Simulation summary

Crystal & Space group & Method & Mixing enthalpy with respect to P3m1 InBPSb and P3m1 AlBPSb [meV/atom] \\
\hline
AlIn$_{2}$B$_{3}$P$_{3}$Sb$_{3}$ & P31m & PBEsol+D3 & -5.891 \\